compound  space group  theory  remark  result
Y2Rh4IrB4  Fmmm  DFT (r2SCAN)  -  11 component of the elastic stiffness tensor in Voigt notation 404 GPa; 12 component of the elastic stiffness tensor in Voigt notation 118 GPa; 13 component of the elastic stiffness tensor in Voigt notation 111 GPa; 22 component of the elastic stiffness tensor in Voigt notation 324 GPa; 23 component of the elastic stiffness tensor in Voigt notation 160 GPa; 33 component of the elastic stiffness tensor in Voigt notation 384 GPa
Ca3RhCu  Pmmn  DFT (r2SCAN)  -  11 component of the elastic stiffness tensor in Voigt notation 71.5 GPa; 12 component of the elastic stiffness tensor in Voigt notation 35.4 GPa; 13 component of the elastic stiffness tensor in Voigt notation 36.6 GPa; 22 component of the elastic stiffness tensor in Voigt notation 47.0 GPa; 23 component of the elastic stiffness tensor in Voigt notation 12.1 GPa; 33 component of the elastic stiffness tensor in Voigt notation 61.4 GPa
YInTe3  Ama2  r2SCAN+rVV10  elastically unstable  11 component of the elastic stiffness tensor in Voigt notation 55.0 GPa; 12 component of the elastic stiffness tensor in Voigt notation 10.1 GPa; 13 component of the elastic stiffness tensor in Voigt notation 14.9 GPa; 22 component of the elastic stiffness tensor in Voigt notation 18.7 GPa; 23 component of the elastic stiffness tensor in Voigt notation 4.2 GPa; 33 component of the elastic stiffness tensor in Voigt notation 53.4 GPa
NbSe4  P4/mcc  DFT (r2SCAN)  -  11 component of the elastic stiffness tensor in Voigt notation 128 GPa; 12 component of the elastic stiffness tensor in Voigt notation 27.4 GPa; 13 component of the elastic stiffness tensor in Voigt notation 14.3 GPa; 33 component of the elastic stiffness tensor in Voigt notation 137 GPa; 44 component of the elastic stiffness tensor in Voigt notation 29.5 GPa; 66 component of the elastic stiffness tensor in Voigt notation 37.7 GPa